First-principles data

Calculations on Bi2GaTi3Zr3 (space group No. 189) with DFT-LDA yield a density of states within about 0.4 eV of the Fermi level of 0.607 states/eV per atom.
With HSE06 hybrid DFT, we obtain for Nb substituting for Ti in TiIr3 (space group P63/mmc) (1 in 6) a density of states within about 0.4 eV of the Fermi level of 0.506 states/eV per atom.
With r2SCAN+rVV10, we obtain for the Ga(Si) defect (next to 3 C) in Ge2SiC (space group No. 6) (substituted fraction x = 1/6) a density of states within about 0.4 eV of the Fermi level of 0.074 states/eV per atom.
Calculations on the neutral Au(Zr) defect in Au6ZrMg (space group No. 12) (cell size N_atoms = 32) with DFT (PBEsol) yield a density of states within about 0.4 eV of the Fermi level of 0.374 states/eV per atom.
Calculations on the Au(Ni) defect in Heusler Ni2LiGe (substituted fraction x = 1/16) with r2SCAN-L yield a density of states within about 0.4 eV of the Fermi level of 0.590 states/eV per atom.
With MGGAC, we obtain for a neutral Ga vacancy in LaY2Ga6 (space group P-31m) (27-atom cell) a density of states within about 0.4 eV of the Fermi level of 0.470 states/eV per atom.
Calculations on a neutral Ti vacancy in TiPd5Sb (space group P4/mmm) (28-atom cell) with r2SCAN meta-GGA yield a density of states within about 0.4 eV of the Fermi level of 0.336 states/eV per atom.
With HSE06 hybrid DFT, we obtain for the S(P) defect in IrBaP (space group No. 198) (substituted fraction x = 1/8) a density of states within about 0.4 eV of the Fermi level of 0.193 states/eV per atom.
Calculations on Nb5S2 (space group I4/mmm) with GFN1-xTB (tight binding) yield a density of states within about 0.4 eV of the Fermi level of 1.659 states/eV per atom.
Calculations on the Ir(Ni) defect in CuNiPd6 (space group No. 123) (substituted fraction x = 1/4) with r2SCAN+rVV10 yield a density of states within about 0.4 eV of the Fermi level of 1.087 states/eV per atom, a spin polarisation near the Fermi level of -33.26 %, a net spin moment of the cell of 10.59 μB and a largest spin moment on one atom of 1.143 μB.
With DFT (PBEsol), we obtain for the neutral V(Pt) defect in GaIn8Pt3 (space group No. 221) (cell size N_atoms = 24) a density of states within about 0.4 eV of the Fermi level of 0.355 states/eV per atom.
With HISS, we obtain for Pt3Ti5 (space group No. 65) a density of states within about 0.4 eV of the Fermi level of 0.638 states/eV per atom.
Calculations on Nb substituting for Sb in famatinite Cu3SbS4 (space group I-42m) (1 in 4) with r2SCAN+rVV10 (remark: doubtful: the average over energy may be far from the value at the Fermi level itself, and can even change the other way) yield a density of states within about 0.4 eV of the Fermi level of 0.226 states/eV per atom.
Calculations on Ca5Ge3H (space group No. 140) with r2SCAN+SOC yield a density of states within about 0.4 eV of the Fermi level of 0.470 states/eV per atom.
Calculations on the Se(B) defect in Pt3B (space group No. 182) (substituted fraction x = 1/6) with DFT-LDA yield a density of states within about 0.4 eV of the Fermi level of 0.505 states/eV per atom.
With DFT-LDA, we obtain for the neutral V(Mg) defect (next to 1 In, 7 Mg and 5 Zn) in InZnMg3 (space group No. 12) (cell size N_atoms = 30) a density of states within about 0.4 eV of the Fermi level of 0.371 states/eV per atom.
With SOGGA, we obtain for the neutral S(Te) defect (next to 2 Nb and 1 W) in a sheet of WNbS2Te2 (cell size N_atoms = 36) a density of states within about 0.4 eV of the Fermi level of 0.516 states/eV per atom.
Calculations on the neutral Tl(La) defect in TlHg2La (space group No. 225) (cell size N_atoms = 32) with DFT (PBEsol) yield a density of states within about 0.4 eV of the Fermi level of 0.424 states/eV per atom.
With HSE03, we obtain for ScLaP (space group No. 139) a density of states within about 0.4 eV of the Fermi level of 0.946 states/eV per atom.
Calculations on Sb substituting for Ge in Ti3Ge (space group Pm-3n) (1 in 8) with DFT (PBEsol) yield a density of states within about 0.4 eV of the Fermi level of 1.394 states/eV per atom.
Calculations on the neutral Cu(i) defect in Ge5Si9C2 (space group No. 25) (cell size N_atoms = 32) with HSE06 hybrid DFT yield a density of states within about 0.4 eV of the Fermi level of 0.102 states/eV per atom.
With r2SCAN+SOC, we obtain for the W(V) defect in 211 MAX phase AlV2C (substituted fraction x = 1/16) a density of states within about 0.4 eV of the Fermi level of 0.525 states/eV per atom.
With r2SCAN meta-GGA, we obtain for Sc8Se (space group No. 189) a density of states within about 0.4 eV of the Fermi level of 1.044 states/eV per atom.
With r2SCAN meta-GGA, we obtain for HfTi3Pt6 (space group Amm2) a density of states within about 0.4 eV of the Fermi level of 0.590 states/eV per atom and an energy of mixing from Hf2Pt3 and Ti2Pt3 in the I4/mmm structure of 7.951 meV/atom.
Calculations on RuBr3 (space group No. 193) with BEEF-vdW yield a density of states within about 0.4 eV of the Fermi level of 0.749 states/eV per atom.
With HISS, we obtain for Au4Sr5Ge (space group No. 123) a density of states within about 0.4 eV of the Fermi level of 0.481 states/eV per atom.
With rVV10, we obtain for a neutral Te vacancy (site 2 of 5) in Pd4Te5S3 (space group P3m1) (36-atom cell) a density of states within about 0.4 eV of the Fermi level of 0.480 states/eV per atom.
Calculations on Nb4Si4Bi3Sb (space group I4mm) with SG4 yield a density of states within about 0.4 eV of the Fermi level of 0.306 states/eV per atom.
Calculations on TaTi2Ge (space group No. 123) with DFT (PBEsol) yield a density of states within about 0.4 eV of the Fermi level of 0.817 states/eV per atom.
With MS0, we obtain for MgCd2Cu (space group Fmmm) a density of states within about 0.4 eV of the Fermi level of 0.265 states/eV per atom.
With DFT (PBEsol), we obtain for the neutral Si(Co) defect in IrCoSi4 (space group No. 123) (cell size N_atoms = 24) a density of states within about 0.4 eV of the Fermi level of 0.261 states/eV per atom.
Calculations on Ca substituting for Sr in SrMgPdZn (space group R3m) (1 in 13) with HSE12s yield a density of states within about 0.4 eV of the Fermi level of 0.440 states/eV per atom.